Computed values

## strained Si(001)-2x1:H (+3.0% in-plane, negative for compression), reaction H* + H* → H2(g) (recombinative desorption) with one atom from each of two neighbouring top atoms that aren't dimerised (SiH-H and SiH-H), 2.51 nm² surface cell
HSE06-D3(BJ)//r2SCAN+rVV10 results
remark: not checked against measurements
reaction energy (to the separated products): 0.28 eV
reaction energy (to the adsorbed products, before desorption): 0.25 eV
desorption energy of the gaseous product: 0.03 eV

## hydroxylated wurtzite ZnO(0001) (5.6 bridging OH/nm²), Cl atom (in ClMoO2; bonded to Mo, and to Zn of the surface) of the adsorbed product of the step O-H* + MoO2Cl2 → O-MoO2Cl* + HCl, adsorbed at a surface density of 0.92 × 10¹⁴ per cm²
r2SCAN ΔSCF on r2SCAN+rVV10 geometries results
remark: not checked against measurements; the slab has an unscreened polarization field; the product may have lower forms
core-level Cl 2p3/2 binding-energy shift (relative to Cl bonded to Mo in gaseous MoO2Cl2): -4.81 eV
initial-state part of the Cl 2p3/2 shift (relative to Cl bonded to Mo in gaseous MoO2Cl2): -3.46 eV
final-state (screening) part of the Cl 2p3/2 shift (relative to Cl bonded to Mo in gaseous MoO2Cl2): -1.35 eV

## ordinary near-interfacial Si–Si bond in a SiO2-on-Si0.75Ge0.25(001) stack (Si0.75Ge0.25 strained to a_∥ = a_Si), 1.6 Å into the Si0.75Ge0.25 from interface 1, total charge 0, reaction: Si-Si + NH3 → Si-NH2 + H-Si
r2SCAN + transition-state theory with a kT/h prefactor results
remark: one path at one site in one model; not checked against measurements
log10 of the zero-point-corrected reverse rate per second (at 125 °C): -8.0
log10 of the zero-point-corrected reverse rate per second (at 400 °C): 0.8

## gas-phase insertion pathway from SiHCl3 + SiF2 to SiHCl2SiClF2
transition-state theory with Eckart tunneling on PW6B95-D3(BJ)//ωB97X-D3(BJ) results
remark: the same calculation in ωB97M-V missed its lab check on rates; may be far slower at low pressure
log10 of the rate constant in cm³ molecule⁻¹ s⁻¹ (100 °C, high-pressure limit): -22.7
log10 of the rate constant in cm³ molecule⁻¹ s⁻¹ (200 °C, high-pressure limit): -21.0
log10 of the rate constant in cm³ molecule⁻¹ s⁻¹ (300 °C, high-pressure limit): -19.8
log10 of the rate constant in cm³ molecule⁻¹ s⁻¹ (400 °C, high-pressure limit): -19.0

## interstitial H in amorphous In-Ga-Zn-O with an In:Ga:Zn atomic ratio of 2:1:3, total charge -1, H lying 2.13 Å from the closest O and forming bonds of 1.55, 1.75 and 1.92 Å to Zn
r2SCAN results
remark: a learned potential made the glass; this method's wavenumbers just missed their lab check
highest harmonic wavenumber of H: 2003 cm-1
Bader charge of H: -0.42 e

## hydroxylated β-Ga2O3(010) with a terminal-OH coverage of 5.8 per nm² and a bridging-OH coverage of 5.8 per nm², reaction OH* + aniline → NHPh* + H2O (surface group's replacement), 1.37 nm² surface cell
r2SCAN+rVV10 results
Bader charge of the reacting Ga atom at the transition state: 1.99 e
Bader charge of the reacting O atom at the transition state: -1.26 e
Bader charge of the reacting N atom at the transition state: -1.28 e
Bader charge of the reacting H atom at the transition state: 0.59 e

## gas-phase dissociative electron attachment e⁻ + PhEt → Ph⁻ + C2H5, parent molecule: ethylbenzene
B2GP-PLYP-D3(BJ)//ωB97X-D3(BJ) results
remark: not checked against measurements
thermochemical threshold energy at 0 K: 3.24 eV

## atomic boron adsorbed as a layer on Ru(10-11), surface cell area 0.93 nm²
r2SCAN+rVV10//rev-vdW-DF2 results
remark: lies above a mixture of thinner and denser layers in rev-vdW-DF2
mean formation energy per adsorbate (9.7 per nm², against BH3(g) and H2(g)): -1.78 eV